DFT results

formula & symmetry & system & functional & remark & result \\
\hline
CH2CHCH2 on Si-terminated MnP-type RhSi(011), axes b < a < c & - & - & rev-vdW-DF2 & this method missed its lab check & formation energy (against CH4(g) and H2(g)) 2.16 eV \\
Ir(Me-amd)(CO) adsorbed on Si-terminated IrSi(011) (axes b < a < c) & - & Me-amd: N,N'-dimethylacetamidinate & rev-vdW-DF2 & - & Ir-C bond length within the adsorbate 1.85 Å; C-O bond length within the adsorbate 1.16 Å \\
Mo(110), with half a layer of O in threefold hollows (2×1) & - & Cl atom (in Cl3MoO; bonded to Mo) of reacted MoOCl4 (split into Cl3MoO (on Mo and O) and Cl (on Mo)), coverage 0.89 per nm² & PBEsol ΔSCF on r2SCAN+rVV10 geometries & its lab check passed, but had no case like this; other products may be lower & core-level Cl 2p3/2 binding energy (from the Fermi level, calibrated to one measured line) 197.49 eV \\
Y2Si2O7 in the amorphous state & - & reaction Si-O + H2O → Si-OH + H-O of one molecule with one Si-O bond, for cleavage of one typical Si–O bond of length 1.66 Å, Si center bound to 4 O, departing O bound to 1 Si and 2 Y, angles at O of 99° and 126° to the bond & PBE0-D3(BJ) on r2SCAN+rVV10 geometries & not checked against measurements; a learned potential made the glass; other bonds change too; the search is unsure in glasses with a metal & energy of the molecule beside the bond before it reacts (relative to the free gas and the empty glass) 0.70 eV \\
gas-phase dissociative electron attachment e⁻ + GeMe3(OPh) → GeMe3⁻ + OPh & - & - & B2GP-PLYP-D3(BJ)//ωB97X-D3(BJ) & not checked against measurements; spin-contaminated & thermochemical threshold energy at 0 K 2.45 eV \\
HfCl4 adsorbed on fluorinated bixbyite Y2O3(111), with 3.1 bridging F per nm² & - & coverage 0.52 per nm², intact & rev-vdW-DF2//r2SCAN+rVV10 & not checked against measurements; partly dissociated, with a bond stretched by over 18% & adsorption energy (negative if bound) -2.62 eV \\
Al3Ta & I4/mmm, no. 139 & tetragonal D0_22, Al excess of 0.2 at.% & RPBE + transition-state theory with r2SCAN vibrations & the same calculation in r2SCAN missed its lab check on diffusion in compounds; a lower path may exist & Arrhenius activation energy at 300 °C of the net-transport (not tracer) diffusivity of Ta (along c) 4.97 eV; log10 of the net-transport (not tracer) diffusivity of Ta in cm²/s at 100 °C (along c) -67.2; log10 of the net-transport (not tracer) diffusivity of Ta in cm²/s at 300 °C (along c) -43.8; log10 of the net-transport (not tracer) diffusivity of Ta in cm²/s at 400 °C (along c) -37.3 \\
isolated system of one neutral cobalt atom and one neutral hafnium atom & - & lowest electronic state found, head-on collision, vs. center-of-mass energy & scalar-relativistic PBE0 & not checked against measurements; lacks spin-orbit coupling, which matters here & distance of closest approach (at 1 eV) 1.631 Å; distance of closest approach (at 3 eV) 1.555 Å; distance of closest approach (at 10 eV) 1.419 Å; distance of closest approach (at 30 eV) 1.251 Å; distance of closest approach (at 100 eV) 1.037 Å \\